[MACE-MPA-0 (machine-learned potential)] GaNiTi4C2 in P-6m2: C44 = 28.81 GPa, ν (Hill average) = 0.343, polycrystalline longitudinal elastic wave velocity v_l = 6.220 km/s, aggregate shear-wave velocity V_S = 3.041 km/s, θ_D from elastic constants = 432.1 K
[PET-MAD-S 1.6 (machine-learned potential)] PtPdBr6 in R-3: C44 = 14.55 GPa, ν (Hill average) = 0.322, polycrystalline longitudinal elastic wave velocity v_l = 3.020 km/s, aggregate shear-wave velocity V_S = 1.546 km/s, θ_D from elastic constants = 175.2 K
[PET-OMat-S (machine-learned potential)] Al8YLa3 in P3m1: C44 = 51.13 GPa, ν (Hill average) = 0.212, polycrystalline longitudinal elastic wave velocity v_l = 5.390 km/s, aggregate shear-wave velocity V_S = 3.260 km/s, θ_D from elastic constants = 382.5 K
[PET-OMat-S (machine-learned potential)] HfTiCu4In2 in P4/mmm: C44 = 73.09 GPa, ν (Hill average) = 0.323, polycrystalline longitudinal elastic wave velocity v_l = 4.386 km/s, aggregate shear-wave velocity V_S = 2.241 km/s, θ_D from elastic constants = 297.8 K